Simulation summary

With DFT (r2SCAN), we obtain for Co7Ge2 in P21/m a net magnetic moment of 1.23 μB/atom. With the study of a defect (r2SCAN+rVV10, against HSE06's band edges, with one trapped carrier's self-interaction removed), we obtain for Li on Be's site in CdBeS2 in Pna21 a defect's formation energy in mid-gap, under the growth that favours it of 0.06 eV. Calculations on the (0001) surface plane of C14 Be2Fe with RPBE yield an adsorption energy of N by RPBE of -0.70 eV. Calculations on cubic double perovskite Ba2MgO6W with DFT (r2SCAN) yield a calculated band gap of 3.33 eV. Calculations on B4C32Rb3 in P2/m (no spin) with DFT (r2SCAN) yield a formation energy of -0.08 eV/atom. With DFT (r2SCAN), we obtain for Hf2Li4N5Sc in P21/c a volume of 10.1 Å³/atom. With DFT (r2SCAN), we obtain for the (130) surface plane of O5Sc3Sr in Cmcm a surface energy of 0.91 J/m2. Calculations on Ba4Ge2Te3 in F-43m with hybrid DFT (HSE06) yield a calculated least direct gap of 0.49 eV and a calculated band gap with spin-orbit coupling of 0.18 eV. With hybrid DFT (HSE06), we obtain for Li11InMo6O24 in P1 a volume of 13.8 Å³/atom. With hybrid DFT (HSE06), we obtain for O2Zn in Pa-3 a calculated least direct gap of 4.60 eV. Calculations on GeO6Si2 in C2 with hybrid DFT (HSE06) yield a formation energy of -2.50 eV/atom. With DFT (r2SCAN), we obtain for CrGa2Pt4 in P2/m a formation energy of -0.52 eV/atom.